Crystal  System  Functional  Remark  Result
amorphous InGaZnO_x (In/Ga/Zn molar ratio 2/1/2)  O atom (bonded to 1 Ga and 2 Zn; 3.53 Å from the defect) at an O vacancy (charge 0; the missing O was bonded to 1 In, 1 Ga and 2 Zn; nearest metals Zn at 1.5 Å, Ga at 1.7 Å, In at 1.9 Å, Zn at 2.6 Å and Zn at 3.6 Å)  HSE06 on r2SCAN geometries  such values missed their lab check; a learned potential made the glass  ¹⁷O QCC (C_Q) 4.47 MHz
interstitial C near the interfaces of SiO2 on 4H-SiC(0001) and (000-1)  3.3 Å into the amorphous SiO2 from interface 1, the Si face, (0001), of 4H-SiC against SiO2, bonded to 1 O + 1 Si at charge +2, bonded to 1 O + 2 Si at charge -2  HSE06  one site in one model; includes a wider rearrangement of the stack; this method missed its lab check  defect level (+2/+1) above EV of 4H-SiC 0.30 eV; E_CBM − ε(+2/+1) in 4H-SiC 2.84 eV; thermodynamic charge-state transition energy (+2/+1) measured from the valence band top of amorphous SiO2 2.60 eV; (+2/+1) charge transition level below the CBM of amorphous SiO2 4.87 eV; defect level (+1/0) above EV of 4H-SiC 0.53 eV; E_CBM − ε(+1/0) in 4H-SiC 2.61 eV
methylated amorphous SiO2 with 2.8 × 10¹⁴ Si-CH3/cm² and 1.4 × 10¹⁴ OH/cm² (SiOCH model)  reaction O-H* + Ru(PhEt)(Et-chd) → O-Ru(Et-chd)(PhEt·H)* (Ru(PhEt)(Et-chd) = (1-ethyl-1,4-cyclohexadiene)(ethylbenzene)ruthenium), slab cell with a surface area of 1.45 nm²  r2SCAN+rVV10  this method missed its lab check on barriers; a lower path may exist; one patch of a glass that a learned potential made; the slab may have a lower form  ETS − EIS, with the adsorbed state as initial state (IS) 1.38 eV; apparent barrier (transition state vs. separated reactants) 0.47 eV
gas-phase reaction InMe2(iBu) → InHMe2 + Me2C=CH2  -  ωB97M-V//PBE0-D3(BJ)  not checked against measurements  one-step enthalpic barrier at 298 K 133.5 kJ/mol; single-step Gibbs free energy barrier at 298 K and 1 bar 140 kJ/mol; single-step Gibbs free energy barrier at 500 K and 1 bar 143 kJ/mol; single-step Gibbs free energy barrier at 700 K and 1 bar 145 kJ/mol
am-Al2O3 with a surface F concentration of 7.2 at./nm²  O atom (bonded to H and C, and to Al of the surface) of intact adsorbed iPrOH, at a coverage of 0.90/nm²  PBEsol ΔSCF on r2SCAN+rVV10 geometries  its lab check passed, but had no case like this; one small patch, and a learned potential made the glass; the surface is metastable, as it has a lower form  O 1s BE (vs. E_vac of the adsorbate-free surface, one-point calibration to experiment) 540.75 eV; O 1s core-level shift with respect to the substrate line 3.01 eV
CHCC(C)CHCHC* + O* → CCHCHC(C)CC* + OH* step on the (211) surface of Ir  -  harmonic transition-state theory on RPBE//rev-vdW-DF2  -  log₁₀(k1/s⁻¹), forward step, per site with θ = 1 for each adsorbed reactant, T = 200 °C -7.4; log₁₀(k1/s⁻¹), forward step, per site with θ = 1 for each adsorbed reactant, T = 300 °C -3.8; log₁₀(k1/s⁻¹), forward step, per site with θ = 1 for each adsorbed reactant, T = 400 °C -1.3; log10 of the reverse rate constant in s⁻¹ at 300 °C, per site at unit coverages -0.7
bare (110) surface of rutile SnO2  Cl atom (in Cl3Hf; bonded to Hf) of the adsorbed product of the step HfCl4 → HfCl3* + Cl*, at a coverage of 0.78/nm²  HSE06 ΔSCF on r2SCAN+rVV10 geometries  not checked against measurements; the product may have lower forms  ΔBE(Cl 2p3/2) vs. Cl bonded to Hf in HfCl4(g) -0.89 eV
amorphous InGaZnO_x (In/Ga/Zn molar ratio 4/2/3)  O atom (bonded to 3 In; to 4 In without the defect; 2.26 Å from the defect) at an O vacancy (charge +2; the missing O was bonded to 2 In, 1 Ga and 1 Zn; nearest metals In at 2.0 Å, Zn at 2.3 Å, Ga at 2.3 Å, In at 2.7 Å and In at 3.4 Å)  r2SCAN  such values missed their lab check; a learned potential made the glass; the structure isn't a minimum in HSE06  ¹⁷O QCC (C_Q) 4.56 MHz; EFG asymmetry parameter η 0.32